Calculated properties

formula; symmetry; case; method; remark; ionization energy [eV]
tungsten molybdenum sulfide WMoS₄; C2/m, No. 12; two-dimensional (2D) nanosheet, 2L; optB86b-vdW; -; 5.52
B₄PN₃; -; two-dimensional (2D) nanosheet; hybrid DFT (HSE06); -; 5.73
Sb₄Se₃Te₃; -; substitutional S impurity at the Te site (site 3 of 3) in a sheet, 1 in every 6 substituted; TPSS; doubtful; 5.18
CdSe; -; (110) film, about 9 Å thick, with Te for the outermost Se; DFT (r2SCAN); -; 5.54
indium gallium selenide InGaSe₂; P-3m1, No. 164; two-dimensional (2D) nanosheet, 2L; PBE+D3(BJ); -; 5.48
In5GaTe6; -; sheet; PBE0@PBE; -; 6.12
InGa₄P₃As₂(0 1 0) surface; Cm, No. 8; t_film = 4.0 Å; DFT (LDA); -; 5.49
tin tetrafluoride; I4/mmm, No. 139; two-dimensional (2D) nanosheet, 1 ML; DFT (LDA); -; 10.93